Calculated properties

| Compound | Case | Functional | Remark | ¹⁷O quadrupole coupling C_Q (eQV_zz/h) [MHz] | Quadrupolar asymmetry parameter η_Q |
|---|---|---|---|---|---|
| amorphous InGaZnO4 quenched at 3 K/ps | O atom (bonded to 2 Ga and 1 Zn at 1.84 to 1.95 Å), defect-free, quenched sample 5 | r2SCAN | such values missed their lab check; a learned potential made the glass | 5.84 | 0.51 |